DFT results

crystal, symmetry, method, compression modulus [GPa], expt.
CdAl2SiN4, Pmn21, r²SCAN+rVV10, 203, -
Sc2GaAl5, Pmmm, r²SCAN, 93, -
W9O22N2, Cmmm, PBEsol, 237, -
ScZrNi4B4C2, P4mm, r²SCAN, 217, -
TiTaMo, C2/m, r²SCAN, 190, -
LiCaPO4, P31c, r²SCAN, 46, -
WS2, P31m, r²SCAN+rVV10, 53, WS2 (P63/mmc): bulk modulus = 61 GPa
MgGa2Te4, I-4, r²SCAN+rVV10, 32, -
WO2(SeO3), P21/c, r²SCAN+D4, 50, -
ZnGa2GeN4, I-42m, r²SCAN, 193, -
ScTi4ZnB4N, Pmmm, r²SCAN, 196, -
Sb4TeSe5, R-3m, r²SCAN+rVV10, 34, -
Tm3Ag3Sb4, I-43d, r²SCAN+rVV10, 82, -
MgV2N3, P63/mcm, r²SCAN, 265, -
Fe2Se3S, Pc, r²SCAN+rVV10, 136, -
Fe3Co2Ir3, P4/mmm, r²SCAN, 248, -
La3Cu3Bi4, I-43d, r²SCAN+rVV10, 71, -
Ta5AlSb2, I4/mcm, r²SCAN+rVV10, 195, -
Co17Al15, P4/mmm, r²SCAN, 182, -
Sc3PS2, Immm, r²SCAN, 103, -
AlSi7C8, F-43m, r²SCAN, 216, -
AgZn2InSe4, I-4, r²SCAN+rVV10, 61, -
ScHf2C2, P-3m1, r²SCAN+D4, 142, -
Gd2Si2O7, Fd-3m, r²SCAN, 237, -
Pr8YGa, P4/mmm, PBEsol, 39, -
BiAuO3, Pbcm, r²SCAN, 89, -
WRe6Ir, P-6m2, r²SCAN, 378, -
rock-salt TiN, Fm-3m, r²SCAN, 298, bulk modulus = 277 GPa
Fe2Pd, Fd-3m, r²SCAN, 173, -
BeGa2GeN4, I-4, r²SCAN, 202, -
Pt3AuInBi2Te, P3m1, r²SCAN, 109, -
ScCuGe, P-62m, r²SCAN, 114, -